{"compound": "F3Si-OH + CH3F (exchange)", "method": "OrbMol (a learned potential, on PBE0 structures)", "barrier [eV]": 2.487, "energy change of the reaction [eV]": -0.226}